ZrCo3Ge3 (Fmmm) by DFT-r2SCAN → density 8.48 g/cm³, energy above competing phases 81 meV/atom, cohesive energy 4.78 eV/atom, states at Fermi level 0.45 per eV per atom
cubic Al7Li8Si8Ti (F-43m, cubic) by DFT-r2SCAN → magnetic moment 0.0 μB/atom
MnCo2Al4 (R-3m), (11-20) surface by DFT-r2SCAN → surface energy 1.9 J/m2
tetragonal Au2SiTe5W (P-4m2, tetragonal) by r2SCAN+rVV10 → computed band gap 0.0 eV
V3Co2Ru6Zn (P-3m1) by DFT-r2SCAN → formation energy -0.2 eV/atom
Pt5Ge (C2/m) by the RPA on formation and cohesion (on r2SCAN's orbitals) → cohesive energy by the RPA 5.50 eV per atom, formation energy by the RPA -0.20 eV per atom
cubic FePt4Tm (F-43m, cubic) by DFT-r2SCAN → formation energy -0.6 eV/atom
monoclinic Mg3P4Y2 (P2_1/c, monoclinic) by r2SCAN+rVV10 → density 3.30 g/cm³, energy above competing phases 38 meV/atom, cohesive energy 4.40 eV/atom
monoclinic calcium dicarbide (P2, monoclinic) by DD-r2SCANH → computed band gap 1.9 eV
orthorhombic Ca2O4Zr (Pbam, orthorhombic) by DFT-HSE06 → computed band gap 5.5 eV
monoclinic BiH2O5Ru (Cc, monoclinic) by DFT-r2SCAN → shear modulus 39 GPa, Young's modulus 98 GPa
monoclinic CuMnOSe (Pc, monoclinic) by r2SCAN+rVV10 (remark: the magnetic order is undecided) → largest atomic moment 3.99 μB, magnetisation 0.27 T, size of the spin polarisation at Fermi level 48 %, lead of parallel spins over the best other order -59 meV per magnetic atom
monoclinic CdCuO2 (P2/c, monoclinic) by DFT-HSE06 (remark: the magnetic order is undecided) → largest atomic moment 0.71 μB, magnetisation 0.00 T, lead of parallel spins over the best other order -11 meV per magnetic atom
cubic CoMnPtSi (F-43m, cubic) by DFT-r2SCAN → magnetic moment 1.5 μB/atom
monoclinic MgNb2Ti (P2_1/m, monoclinic) by DFT-r2SCAN → volume 19 Å³/atom
CdI2-type cobaltous bromide by r2SCAN+rVV10 → shear modulus 14 GPa, Young's modulus 35 GPa
orthorhombic P3Sc2Y2Zr (Imm2, orthorhombic) by r2SCAN+rVV10 → magnetic moment 0.0 μB/atom
monoclinic CuMoNiO5 (C2/c, monoclinic) by DFT-r2SCAN → volume 12 Å³/atom
monoclinic SSe2Tl6 (C2/m, monoclinic) by HSE06+D3 → volume 29 Å³/atom
tetragonal CsCu4F12K (I-4m2, tetragonal) by DFT-r2SCAN → formation energy -2.1 eV/atom
BeSc2GaZrN5 (P3m1) by DFT-r2SCAN → shear modulus 99 GPa, Young's modulus 255 GPa
orthorhombic CsO4RbRu (Pnma, orthorhombic) by DFT-r2SCAN → density 4.32 g/cm³, cohesive energy 4.20 eV/atom
cubic As8Ga6HgSn (F-43m, cubic), start: HSE06 by G0W0@HSE06 with spin-orbit coupling → margin of the class by G0W0 0.15 eV, inversion energy by G0W0 (negative if inverted) 0.15 eV, lasting inversion energy by G0W0 0.15 eV
rhombohedral O6OsPb2Sc (R3, rhombohedral) by DFT-HSE06 (remark: the magnetic order is undecided) → largest atomic moment 1.43 μB, magnetisation 0.00 T
hexagonal AcAs (P6_3/mmc, hexagonal) by r2SCAN+rVV10 → density 7.45 g/cm³, energy above competing phases 200 meV/atom, cohesive energy 5.03 eV/atom
monoclinic cerium(III) vanadate (C2/m, monoclinic) by DFT-r2SCAN → shear modulus 38 GPa, Young's modulus 100 GPa
rhombohedral BaCa2F4HMnP (R-3m, rhombohedral) by DFT-r2SCAN → density 3.74 g/cm³, energy above competing phases 93 meV/atom, cohesive energy 4.68 eV/atom
orthorhombic SnV6Zn (Pmma, orthorhombic), spin-unpolarized by DFT-r2SCAN → volume 14 Å³/atom
triclinic O7RuSi2 (P-1, triclinic) by r2SCAN+rVV10 → formation energy -2.2 eV/atom
monoclinic C2CrMgO6 (C2/m, monoclinic) by r2SCAN+U+rVV10 (remark: the magnetic order is undecided) → magnetic moment 0.0 μB/atom
monoclinic IrLaO5Y (C2/m, monoclinic) by DFT-HSE06 → formation energy -2.6 eV/atom
orthorhombic ordered In0.5Ga0.5O (Amm2, orthorhombic) by DFT-r2SCAN → volume 15 Å³/atom